First-principles data

## Sc2ZnAl (No. 51)
r²SCAN results
ρ(300 K): 31.7 μΩ·cm

## TiPt2S2Se4 (No. 156), at 4 GPa
GFN1-xTB (tight binding) results
lowest q = 0 optical phonon frequency ν_opt (minus sign if imaginary): -38.58 cm^-1